First-principles data

Calculations on Co1 Ge2 Ni4 Pd1 Pt2 Si2 (I4mm) with mBEEF yield a calculated VBM–CBM gap of 0.00 eV.
Calculations on ScCoPdIn (F-43m) with r²SCAN+rVV10 yield a density of states within about 0.2 eV of the Fermi energy of 0.335 states/eV per atom, a mean Fermi velocity ⟨vF⟩ of 5.801 10⁵ m/s, a spin polarisation of the electronic states near the Fermi level of 31.99 % and a max. atomic spin moment ms of 1.546 Bohr magnetons.
Calculations on Ac1 Cs1 Se1 Te1 (R3m) (ε_[112̄0] = +1%, uniaxial) with r²SCAN (remark: without LO-TO splitting) yield an ω_max(Γ) of 131 cm^-1.
Calculations on C3 Ru2 Ti2 (C2/m) with HISS yield a calculated VBM–CBM gap of 0.00 eV.